First-principles data

Q: What does r2SCAN+rVV10 give for the reaction MoO2Cl* + H2 → MoHO2* + HCl on hydroxylated monoclinic ZrO2(-111), with 4.5 bridging OH per nm², carrying the product of O-H* + MoO2Cl2 → O-MoO2Cl* + HCl (lateral cell area: 1.33 nm²) (remark: the precursor's own reaction is doubtful)?
A: The length of the new Mo-H bond in the product is 1.73 Å.

Task: estimate the r2SCAN+rVV10 result for the reaction Mo(NMe2)3* + H2 → MoH(NMe2)2* + HNMe2 on amorphous Si3N4 with 4.3 NH2 and 4.3 NH per nm², carrying the product of N-H* + Mo(NMe2)4 → N-Mo(NMe2)3* + HNMe2 (lateral cell area: 1.16 nm²) (remark: a structure isn't fully relaxed; its edge-sharing tetrahedra may be unusually reactive; one patch of a glass that a learned potential made; the reference surface relaxed to a lower form; the slab has a lower form).
Answer: length of the new Mo-H bond in the product 1.71 Å

Q: What does r2SCAN+rVV10 give for the reaction MoO2Cl* + H2 → MoHO2* + HCl on amorphous WO3 with 4.1 OH per nm² (a model of tungsten's native oxide), carrying the product of O-H* + MoO2Cl2 → O-MoO2Cl* + HCl (lateral cell area: 1.46 nm²) (remark: one patch of a glass that a learned potential made; the precursor's own reaction is doubtful)?
A: The length of the new Mo-H bond in the product is 1.71 Å.

Q: What does r2SCAN+rVV10 give for the reaction Mo(CO)5* + H2 → Mo(CO)4(H2)* + CO on Cu2O(100) with 5.6 bridging OH per nm² (a model of copper's native oxide), carrying the product of Mo(CO)6 → Mo(CO)5* + CO (lateral cell area: 1.43 nm²)?
A: The length of the new Mo-H bond in the product is 2.03 Å.

Q: What does r2SCAN+rVV10 give for the reaction MoOF3* + H2 → MoHOF2* + HF on amorphous TiO2 with 4.1 OH per nm², carrying the product of O-H* + MoOF4 → O-MoOF3* + HF (lateral cell area: 1.46 nm²) (remark: one patch of a glass that a learned potential made)?
A: The length of the new Mo-H bond in the product is 1.71 Å.